DFT results

[rigid-ion Morse (force field)] delafossite ScCuO2 in R-3m, +1.5% biaxial strain in the (0001) plane: strain energy = 4.614 meV/atom, average in-plane stress (tensile positive) = 3.773 GPa
[PBEsol] ε-Au3In, +1.5% biaxial strain in the (001) plane (remark: doubtful): strain energy = 3.425 meV/atom
[r2SCAN] TaNbN in Cm, -0.75% biaxial strain in the (001) plane (remark: doubtful): strain energy = 2.250 meV/atom
[EAM (force field)] Ni3Ta2 in P4/nmm, +1% biaxial strain in the (001) plane (remark: doubtful: it relaxed to a cell whose proportions differ from the given one's by over 8%): strain energy = 0.900 meV/atom, average in-plane stress (tensile positive) = 1.090 GPa
[PET-OMAD-S (machine-learned potential)] BaGa6Pd in P4/mmm, -1% biaxial strain in the (001) plane: strain energy = 1.365 meV/atom, average in-plane stress (tensile positive) = -1.121 GPa
[MACE-MPA-0 (machine-learned potential)] Cu4AlGa2BS8 in C2, -1% biaxial strain in the (001) plane: strain energy = 1.607 meV/atom, average in-plane stress (tensile positive) = -1.460 GPa
[rVV10] CF2OS in P21/c, -2.25% biaxial strain in the (010) plane: strain energy = 1.385 meV/atom, average in-plane stress (tensile positive) = -0.701 GPa
[r2SCAN] YRu3Si2 in P6/mmm, -2% biaxial strain in the (10-10) plane: strain energy = 13.88 meV/atom, average in-plane stress (tensile positive) = -7.062 GPa
[MACE-MPA-0 (machine-learned potential)] Zr2Ir3CuSi4 in P-4m2, +3% biaxial strain in the (001) plane: strain energy = 7.393 meV/atom, average in-plane stress (tensile positive) = 2.935 GPa
[GFN1-xTB (tight binding)] Ti2SnPtS8 in P3m1, -1.6% biaxial strain in the (0001) plane (remark: doubtful: it relaxed to a cell whose proportions differ from the given one's by over 8%): strain energy = 3.294 meV/atom, average in-plane stress (tensile positive) = -1.986 GPa
[HISS] In3Pd2PtTi3 in P-62m, +3.6% uniaxial strain along [0001] (remark: doubtful): strain energy = 6.833 meV/atom, stress along the uniaxial loading direction (positive for tension) = 2.939 GPa
[LDA] rock-salt YN in Fm-3m, -1.6% biaxial strain in the (110) plane: strain energy = 9.179 meV/atom, average in-plane stress (tensile positive) = -6.750 GPa